{"compound": "CrIrSc2O8", "space_group": "No. 65", "method": "LAK", "D(E) averaged from about 0.4 eV below to about 0.4 eV above E_F [states/eV per atom]": 0.277, "DOS spin polarization near E_F [%]": 67.70, "largest atomic spin magnetic moment [μB]": 1.698}
{"compound": "Pt14FeTa", "space_group": "No. 123", "method": "r²SCAN", "D(E) averaged from about 0.4 eV below to about 0.4 eV above E_F [states/eV per atom]": 0.928, "DOS spin polarization near E_F [%]": -2.58, "largest atomic spin magnetic moment [μB]": 3.601}
{"compound": "ZnCu4Sr2Si3", "space_group": "No. 115", "system": "point defect Sr_i^0, 30 atoms/cell", "method": "HSE06", "D(E) averaged from about 0.4 eV below to about 0.4 eV above E_F [states/eV per atom]": 0.304}
{"compound": "WHfSi", "space_group": "No. 62", "system": "point defect v_Hf^0, 24 atoms/cell", "method": "PBEsol", "D(E) averaged from about 0.4 eV below to about 0.4 eV above E_F [states/eV per atom]": 0.336}